Calculated properties

* OH⁻-induced cleavage in water of the Ge–Si bond in a Ge(OSiH3)3-SiH3 cluster representing SiGe below its native oxide layer, associative attack at 1 molar etchant, with 3 more water molecules included explicitly: PBE0-D3(BJ)/SMD//B3LYP-D4 (remark: this method missed its lab check; ωB97M-V's barriers for Ge and SiGe are far above those from measured etch rates) Gibbs energy barrier at 25 °C (largest rise from the reactants or any minimum reached first) 99.0 kJ/mol, log10 of the Eyring rate per bond in s⁻¹ (25 °C, 1 mol/L of etchant) -4.6